Within SevenNet-l3i5 (machine-learned potential), orthorhombic SnGeSi₂O₈ (space group Imm2) (remark: without LO-TO splitting) is found to have a top zone-centre optical mode of 870 1/cm. Within PET-OMAD-S (machine-learned potential), trigonal ordered InP₀.₂₅Sb₀.₇₅ (space group P3m1) is found to have a cell volume per atom of 32 Å³/atom. rhombohedral ordered Ge₀.₇Si₀.₃ (space group R3m) (at 1 GPa) was studied in DFT-PBE, where its a equals 3.985 Å, its c equals 48.75 Å, its calculated density equals 4.404 g/cm3, its avg. NN distance r_NN equals 2.420 Å, its minimum first-shell coordination distance d_min of Ge equals 2.416 Å and its distance from Ge to its farthest first-shell neighbor equals 2.480 Å. Within GLLB-SC, InGaSSe (space group P3m1) (+1.5% biaxial strain in the (0001) plane) is found to have a harmonic average of the effective mass of holes over crystal directions of 0.284 m₀. Within DFT-PBEsol, orthorhombic PdNiGe₂ (space group Pmn2₁) (+2% uniaxial deformation along [001]) is found to have a cell volume per atom of 15 Å³/atom. Within PET-MAD-S 1.6 (machine-learned potential), orthorhombic Pt₃Cu (space group Pmmm) (at 7.5 GPa) (remark: without LO-TO splitting) is found to have a top zone-centre optical mode of 218 1/cm. B2 AlCo (space group Pm-3m) was studied in DFT (LDA), where its cell volume per atom equals 11 Å³/atom. Cs2SiF6 (space group Fm-3m) (+2% uniaxial strain along [111], other dimensions held) was studied in DFT (LDA), where its elastic strain energy equals 0.953 meV/atom and its uniaxial stress (tension positive) equals 0.769 GPa.